crystal & space group & case & functional & remark & DOS within ~0.4 eV of EF [states/eV per atom] \\
\hline
Zr6TiBi2 & #189 & - & r2SCAN+SOC & - & 0.747 \\
Sc3ZnAl2 & #123 & - & rev-vdW-DF2 & - & 0.585 \\
ZrTiCoGe & Pmc21 & - & HSE06 & - & 0.514 \\
Suzuki-type Li6FeCl8 & - & - & SCAN+rVV10 & doubtful: the average over energy may be far from the value at the Fermi level itself, and can even change the other way & 0.280 \\
Y2Au4Zn5 & #69 & - & r²SCAN & - & 0.345 \\
B2 nickel monoaluminide & - & vanadium incorporated on the Ni sublattice, 1 in 16 & PBEsol & - & 0.562 \\
Hf2Ni12P7 & #174 & - & r²SCAN & - & 0.445 \\
MoPt2 & #63 & neutral Pt vacancy defect (Vac(Pt)), 36-atom cell & r2SCAN+rVV10 & - & 0.566 \\